Compound & Space group & Case & Theory & Remark & Result \\
\hline
Pd₃Pb₂Te₂ & Pmmn & r2SCAN structure, axes a < c < b & PBEsol & - & ρ₀λ product along a (constant mean free path approximation) 29.4 ×10⁻¹⁶ Ω m²; b-axis ρ₀λ figure of merit in the constant-mean-free-path approximation 27.4 ×10⁻¹⁶ Ω m²; ρ₀λ product along c (constant mean free path approximation) 48.9 ×10⁻¹⁶ Ω m²; resistivity scaling figure of merit ρλ (constant-λ approximation, from orientation-averaged σ) 33.0 ×10⁻¹⁶ Ω m² \\
NbPtSi & Pnma & r2SCAN structure, axes b < a < c & LAK & - & ρ₀λ product along a (constant mean free path approximation) 26.4 ×10⁻¹⁶ Ω m²; b-axis ρ₀λ figure of merit in the constant-mean-free-path approximation 17.9 ×10⁻¹⁶ Ω m²; ρ₀λ product along c (constant mean free path approximation) 17.9 ×10⁻¹⁶ Ω m²; resistivity scaling figure of merit ρλ (constant-λ approximation, from orientation-averaged σ) 20.0 ×10⁻¹⁶ Ω m² \\
L12 NbZn₃ & - & r2SCAN structure & HSE06 & - & ρ₀ × λ, isotropic constant electron mean free path 14.9 ×10⁻¹⁶ Ω m² \\
B11 ZrAg & P4/nmm & r2SCAN structure & r²SCAN + SOC & - & ρ₀λ product along a (constant mean free path approximation) 12.2 ×10⁻¹⁶ Ω m²; ρ₀λ product along c (constant mean free path approximation) 16.7 ×10⁻¹⁶ Ω m²; resistivity scaling figure of merit ρλ (constant-λ approximation, from orientation-averaged σ) 13.4 ×10⁻¹⁶ Ω m² \\
LuOsB₂ & Pnma & r2SCAN structure, axes b < a < c & r2SCAN & - & ρ₀λ product along a (constant mean free path approximation) 27.6 ×10⁻¹⁶ Ω m²; b-axis ρ₀λ figure of merit in the constant-mean-free-path approximation 32.6 ×10⁻¹⁶ Ω m²; ρ₀λ product along c (constant mean free path approximation) 34.7 ×10⁻¹⁶ Ω m²; resistivity scaling figure of merit ρλ (constant-λ approximation, from orientation-averaged σ) 31.3 ×10⁻¹⁶ Ω m² \\
molybdenum (Mo) & - & - & r2SCAN & not checked against measurements & ρ₀ × λ, isotropic constant electron mean free path 6.23 ×10⁻¹⁶ Ω m² \\
La₃B₂N₄ & Immm & r2SCAN structure, axes a < b < c & PBEsol & - & ρ₀λ product along a (constant mean free path approximation) 35.2 ×10⁻¹⁶ Ω m²; b-axis ρ₀λ figure of merit in the constant-mean-free-path approximation 34.4 ×10⁻¹⁶ Ω m²; ρ₀λ product along c (constant mean free path approximation) 69.4 ×10⁻¹⁶ Ω m²; resistivity scaling figure of merit ρλ (constant-λ approximation, from orientation-averaged σ) 41.7 ×10⁻¹⁶ Ω m² \\
α-zirconium monosilicide & Pnma & r2SCAN structure, axes b < c < a & PBEsol & - & ρ₀λ product along a (constant mean free path approximation) 28.9 ×10⁻¹⁶ Ω m²; b-axis ρ₀λ figure of merit in the constant-mean-free-path approximation 30.4 ×10⁻¹⁶ Ω m²; ρ₀λ product along c (constant mean free path approximation) 29.7 ×10⁻¹⁶ Ω m²; resistivity scaling figure of merit ρλ (constant-λ approximation, from orientation-averaged σ) 29.7 ×10⁻¹⁶ Ω m² \\
Sc₄Ir₇Ge₆ & Im3̄m & r2SCAN structure & r2SCAN & - & ρ₀ × λ, isotropic constant electron mean free path 25.3 ×10⁻¹⁶ Ω m² \\
Mo3CoB3 & Cmcm & r2SCAN structure, axes a < b < c & HSE06 & - & ρ₀λ product along a (constant mean free path approximation) 15.2 ×10⁻¹⁶ Ω m²; b-axis ρ₀λ figure of merit in the constant-mean-free-path approximation 25.3 ×10⁻¹⁶ Ω m²; ρ₀λ product along c (constant mean free path approximation) 14.4 ×10⁻¹⁶ Ω m²; resistivity scaling figure of merit ρλ (constant-λ approximation, from orientation-averaged σ) 17.2 ×10⁻¹⁶ Ω m² \\
CuBe₂ & Fd3̄m & - & LAK & not checked against measurements & ρ₀ × λ, isotropic constant electron mean free path 13.4 ×10⁻¹⁶ Ω m² \\
ScAg₂ & I4/mmm & r2SCAN structure & r2SCAN & - & ρ₀λ product along a (constant mean free path approximation) 16.0 ×10⁻¹⁶ Ω m²; ρ₀λ product along c (constant mean free path approximation) 17.3 ×10⁻¹⁶ Ω m²; resistivity scaling figure of merit ρλ (constant-λ approximation, from orientation-averaged σ) 16.4 ×10⁻¹⁶ Ω m² \\